First-principles data

With r2SCAN+rVV10, we obtain for MnSn3O8 (P21/c) a bulk modulus K of 214 GPa.
Calculations on cubic TlUO3 (Pm-3m, #221) with DFT (r2SCAN) yield a bulk modulus K of 148 GPa.
Calculations on orthorhombic Pd5Au4Sn (Cmmm, #65) with DFT-PBEsol yield a bulk modulus K of 183 GPa.
Calculations on hexagonal Ba2MgH6 (P63mc, #186) with r2SCAN+rVV10 yield a bulk modulus K of 40 GPa.
With DFT (r2SCAN), we obtain for Zr4Nb2C5As (P63/mmc) a bulk modulus K of 227 GPa.
With DFT (r2SCAN), we obtain for cubic Hf2SnN4 (Fd-3m, #227) a bulk modulus K of 210 GPa.
With DFT (r2SCAN), we obtain for tetragonal MnGa3 (P42/mnm, #136) a bulk modulus K of 81 GPa.
With DFT (r2SCAN), we obtain for triclinic Lu7NbSn16 (P-1, #2) a bulk modulus K of 70 GPa.
With DFT (r2SCAN), we obtain for orthorhombic Li2Mg2Nb5Ir5Zn4Ga2 (Imm2, #44) a bulk modulus K of 180 GPa.
With r2SCAN+U, we obtain for MnFeVSb2(PO4)6 (P1) a bulk modulus K of 58 GPa.
With DFT (r2SCAN), we obtain for orthorhombic Zr2AuGa (Amm2, #38) a bulk modulus K of 128 GPa.
With DFT (r2SCAN), we obtain for tetragonal PtTi9O20 (I-4, #82) a bulk modulus K of 191 GPa.
With DFT-PBEsol, we obtain for triclinic NbSb3O8 (P-1, #2) a bulk modulus K of 106 GPa.
Calculations on trigonal NaSc3B4Sb2 (P-3m1, #164) with DFT (r2SCAN) yield a bulk modulus K of 103 GPa.
With r2SCAN+rVV10, we obtain for tetragonal CuAlTe2 (copper aluminum telluride) (P-4m2, #115) a bulk modulus K of 59 GPa.
With DFT (r2SCAN), we obtain for tetragonal KMn2N2 (I4/mmm, #139) a bulk modulus K of 45 GPa.
With DFT (r2SCAN), we obtain for tetragonal Hf2TaGe2 (P4/mbm, #127) a bulk modulus K of 165 GPa.
Calculations on tetragonal Cu6Al5IrTe12 (I-4, #82) with r2SCAN+rVV10 yield a bulk modulus K of 61 GPa.
Calculations on orthorhombic CoMn3MoN5 (Cmc21, #36) with DFT (r2SCAN) yield a bulk modulus K of 214 GPa.
With DFT (r2SCAN), we obtain for Cu3Ge (Cmcm) a bulk modulus K of 144 GPa.
With DFT (r2SCAN), we obtain for tetragonal TaNi5Te2 (I4/mmm, #139) a bulk modulus K of 38 GPa.
Calculations on KGe2(AsO4)3 (R-3) with DFT-PBEsol yield a bulk modulus K of 68 GPa.
With DFT (r2SCAN), we obtain for trigonal CaLuHfN3 (P3112, #151) a bulk modulus K of 178 GPa.
Calculations on monoclinic La2AuAs4 (Pm, #6) with DFT (r2SCAN) yield a bulk modulus K of 75 GPa.
With r2SCAN+rVV10, we obtain for hexagonal In4Nb3O6 (P-6m2, #187) a bulk modulus K of 122 GPa.
With DFT (r2SCAN), we obtain for orthorhombic BaAgO2 (Pnma, #62) a bulk modulus K of 76 GPa.
Calculations on tetragonal LiAl2SbTe2 (I-4m2, #119) with r2SCAN+rVV10 yield a bulk modulus K of 39 GPa.
Calculations on tetragonal Mg31Zn8RuO40 (P4/m, #83) with DFT (r2SCAN) yield a bulk modulus K of 174 GPa.
Calculations on tetragonal TiVC2 (P4/nmm, #129) with DFT (r2SCAN) yield a bulk modulus K of 288 GPa.
With DFT (r2SCAN), we obtain for triclinic Gd16Si7O36(AsO4) (P1, #1) a bulk modulus K of 129 GPa.
Calculations on tetragonal ZrIrPt2 (P4/mmm, #123) with DFT-PBEsol yield a bulk modulus K of 267 GPa.
Calculations on monoclinic CaTcSiO5 (C2/c, #15) with DFT (r2SCAN) yield a bulk modulus K of 133 GPa.